Task: estimate the DFT (PBEsol) result for hexagonal GaP (+0.5% uniaxial strain along [11-20]).
Answer: elastic strain energy 0.179 meV/atom and uniaxial tensile stress (negative in compression) 0.697 GPa

Task: estimate the Stillinger-Weber (force field) result for Cd2Zn3Se4Te [Imm2, no. 44] (-3% biaxial strain in the (001) plane).
Answer: elastic strain energy 15.33 meV/atom and average of the two in-plane principal stresses (tension taken as positive) -3.241 GPa

Task: estimate the SevenNet-0 (machine-learned potential) result for Ta3Mo3N4 [P4mm] (+1% uniaxial strain along [110], other dimensions held).
Answer: elastic strain energy 1.713 meV/atom and uniaxial tensile stress (negative in compression) 4.602 GPa

Task: estimate the DFT (PBEsol) result for ScGa2AlO6 [R3, no. 146] (-3% biaxial strain in the (0001) plane, other dimensions held).
Answer: elastic strain energy 33.87 meV/atom and average of the two in-plane principal stresses (tension taken as positive) -19.01 GPa

Task: estimate the DFT (LDA) result for ZnSiN2 [R3m, no. 160] (+2.4% biaxial strain in the (0001) plane, other dimensions held).
Answer: elastic strain energy 17.08 meV/atom and average of the two in-plane principal stresses (tension taken as positive) 10.57 GPa

Task: estimate the DFT (PBEsol) result for Sr2HfTiO6 [P4/mmm, no. 123] (-1% uniaxial strain along [100]).
Answer: elastic strain energy 1.108 meV/atom and uniaxial tensile stress (negative in compression) -2.645 GPa

Task: estimate the PET-MAD-S 1.6 (machine-learned potential) result for a sheet of WMo3O12 (-1% biaxial strain in its plane).
Answer: elastic strain energy 2.327 meV/atom and average in-plane stress (tensile positive) -1.968 N/m

Task: estimate the DFT (PBEsol) result for kyawthuite (BiSbO4) (+2.4% shear strain between [010] and [001]).
Answer: elastic strain energy 2.193 meV/atom and shear stress 2.238 GPa

Q: What does rigid-ion Morse (force field) give for Ba2SnTiO6 [Fm-3m, no. 225] (-1% biaxial strain in the (001) plane)?
A: The elastic strain energy is 2.091 meV/atom and the average of the two in-plane principal stresses (tension taken as positive) is -2.550 GPa.

Q: What does CHGNet 0.3.0 (machine-learned potential) give for Co6HfZr2Si6 [C2/m, no. 12] (-0.8% biaxial strain in the (001) plane)?
A: The elastic strain energy is 0.987 meV/atom and the average of the two in-plane principal stresses (tension taken as positive) is -1.515 GPa.

Task: estimate the PET-OMat-S (machine-learned potential) result for MnFeGe2 [P21, no. 4] (+0.8% uniaxial strain along [100]).
Answer: elastic strain energy 0.437 meV/atom and uniaxial tensile stress (negative in compression) 1.327 GPa

Q: What does rigid-ion Morse (force field) give for Si2GeO6 [C2, no. 5] (+1.6% biaxial strain in the (010) plane)?
A: The elastic strain energy is 1.887 meV/atom and the average of the two in-plane principal stresses (tension taken as positive) is 1.338 GPa.

Task: estimate the vdW-DF-C09 result for ZrPtS4 [P2/m] (+1.5% uniaxial strain along [010]) (remark: doubtful: it includes the strain energy of another functional's geometry).
Answer: elastic strain energy 2.279 meV/atom

Q: What does GFN1-xTB (tight binding) give for Ga2Al3NP4 [Cm, no. 8] (-1.5% biaxial strain in the (100) plane, other dimensions held)?
A: The elastic strain energy is 5.050 meV/atom and the average of the two in-plane principal stresses (tension taken as positive) is -2.839 GPa.

Task: estimate the CHGNet 0.3.0+D3(BJ) (machine-learned potential) result for Sr2AlNbO6 [P4/mmm, no. 123] (+0.8% biaxial strain in the (001) plane).
Answer: elastic strain energy 1.708 meV/atom and average of the two in-plane principal stresses (tension taken as positive) 2.869 GPa

Q: What does DFT (PBEsol) give for SnSi2O6 [C2, no. 5] (-1.5% biaxial strain in the (001) plane)?
A: The elastic strain energy is 1.633 meV/atom and the average of the two in-plane principal stresses (tension taken as positive) is -0.909 GPa.

Q: What does rigid-ion Morse (force field) give for Mg2Zn3O5 [Imm2] (+1% biaxial strain in the (001) plane, other dimensions held)?
A: The elastic strain energy is 2.058 meV/atom and the average of the two in-plane principal stresses (tension taken as positive) is 2.719 GPa.

Q: What does DFT (PBEsol) give for Sn2Ge3SSe4 [Cm, no. 8] (-0.5% biaxial strain in the (001) plane)?
A: The elastic strain energy is 0.510 meV/atom and the average of the two in-plane principal stresses (tension taken as positive) is -0.625 GPa.

Q: What does SevenNet-l3i5 (machine-learned potential) give for FeNiO2 [C2/m, no. 12] (-0.5% uniaxial strain along [010]) (remark: doubtful: it relaxed to a cell whose proportions differ from the given one's by over 8%)?
A: The elastic strain energy is 0.131 meV/atom and the uniaxial tensile stress (negative in compression) is -0.833 GPa.

Q: What does MEAM (force field) give for MnCo2Ni [Pmma] (+2% uniaxial strain along [010], other dimensions held)?
A: The elastic strain energy is 3.574 meV/atom and the uniaxial tensile stress (negative in compression) is 5.030 GPa.

Q: What does SevenNet-l3i5 (machine-learned potential) give for a sheet of SnCuO2 (+3% uniaxial strain in its plane, at right angles to a shortest lattice vector)?
A: The elastic strain energy is 4.570 meV/atom and the 2D uniaxial stress σ (positive in tension) is 1.307 N/m.

Task: estimate the DFT (PBEsol) result for AuCuSn2 [P-3m1, no. 164] (+1.5% uniaxial strain along [0001]) (remark: doubtful).
Answer: elastic strain energy 1.871 meV/atom

Task: estimate the EAM (force field) result for TiTaAl6 [Cmmm, no. 65] (-3% biaxial strain in the (010) plane).
Answer: elastic strain energy 7.664 meV/atom and average of the two in-plane principal stresses (tension taken as positive) -2.606 GPa

Q: What does DFT (PBE) give for alpha-AlPO4 (-2% biaxial strain in the (0001) plane)?
A: The elastic strain energy is 2.776 meV/atom and the average of the two in-plane principal stresses (tension taken as positive) is -1.451 GPa.

Q: What does DFT (PBEsol) give for wurtzite GaN [P63mc, no. 186] (+1.5% biaxial strain in the (0001) plane)?
A: The elastic strain energy is 5.716 meV/atom.

Q: What does SevenNet-l3i5 (machine-learned potential) give for Pt2Ru3 [I4/mmm, no. 139] (+1.6% biaxial strain in the (001) plane, other dimensions held)?
A: The elastic strain energy is 13.76 meV/atom and the average of the two in-plane principal stresses (tension taken as positive) is 8.906 GPa.

Task: estimate the DFT (PBE) result for Mg3ZnO4 [Pm-3m, no. 221] (+2.4% shear strain between [001] and [110]).
Answer: elastic strain energy 2.187 meV/atom and shear stress 3.001 GPa

Q: What does DFT (PBEsol) give for strontiofluorite (SrF2) (-1.5% biaxial strain in the (001) plane)?
A: The elastic strain energy is 3.648 meV/atom and the average of the two in-plane principal stresses (tension taken as positive) is -2.126 GPa.

Task: estimate the PBE0 result for SnSi3 [P3m1, no. 156] (+1.6% uniaxial strain along [11-20]) (remark: doubtful: it includes the strain energy of another functional's geometry).
Answer: elastic strain energy -0.330 meV/atom

Task: estimate the DFT (LDA) result for a sheet of BO2N (+1% uniaxial strain in its plane, at right angles to a shortest lattice vector).
Answer: elastic strain energy 0.595 meV/atom and 2D uniaxial stress σ (positive in tension) 1.424 N/m

Task: estimate the DFT (PBE) result for a sheet of VSe2 (+0.5% biaxial strain in its plane) (remark: not the ground state).
Answer: elastic strain energy 0.301 meV/atom and average in-plane stress (tensile positive) 0.376 N/m

Q: What does PET-OMAD-S (machine-learned potential) give for Al2AsSb [R3m] (+2% biaxial strain in the (11-20) plane, other dimensions held)?
A: The elastic strain energy is 8.945 meV/atom and the average of the two in-plane principal stresses (tension taken as positive) is 2.635 GPa.